Simulation summary

an O vacancy with 2 N in place of 2 O beside it near the interface of amorphous SiO2 on amorphous InGaZnO4 (model 2), 3.2 Å into the amorphous InGaZnO4 from interface 1 by r2SCAN (remark: one site in one model; a nearby site is lower; a lower state of another sort isn't counted; a lower structure may be missing; the defect moves or rebonds away from this site; includes a wider rearrangement of the stack; an unsure charge correction; not checked against measurements) -> E_pass (N2 and O2 molecular references, < 0 if exothermic) at EF = E_midgap of amorphous InGaZnO4 3.75 eV
near-interface O vacancy with 2 N substituted for 2 O beside it, for amorphous HfO2 on amorphous In2O3, 2.4 Å into the amorphous In2O3 from interface 1 by HSE06 (remark: one site in one model; a lower structure may be missing; not checked against measurements) -> E_pass (N2 and O2 molecular references, < 0 if exothermic) at EF = E_midgap of amorphous In2O3 7.80 eV